## freestanding (100)-oriented tetragonal Hf$_{0.5}$Zr$_{0.5}$O$_2$ (P42/nmc) thin film with a thickness of 8 cation layers, indexed with a = 3.6 Å, b = 3.6 Å, c = 5.2 Å, alternating Hf/Zr layers, coverage of 1 H$_2$O per 37 Å² surface cell on each side
PBEsol on r2SCAN+rVV10 geometries results
remark: not checked against measurements; it may have no barrier to the lower form; only metastable
relative energy (references: bulk monoclinic P21/c and free H$_2$O, 0 K): 291.2 meV per cation

## free-standing (100) slab of monoclinic (P21/c) HfO$_2$ with 6 cation layers, adsorbate density 2 H$_2$O/27 Å² on each face
HSE06 on r2SCAN+rVV10 geometries results
remark: not checked against measurements
relative energy (references: bulk monoclinic P21/c and free H$_2$O, 0 K): -2.7 meV per cation

## free-standing ($\bar{1}$11) slab of monoclinic (P21/c) ZrO$_2$ with 5 cation layers, adsorbate density 6 H$_2$O/44 Å² on each face
PBEsol on r2SCAN+rVV10 geometries results
remark: not checked against measurements
relative energy (references: bulk monoclinic P21/c and free H$_2$O, 0 K): -267.6 meV per cation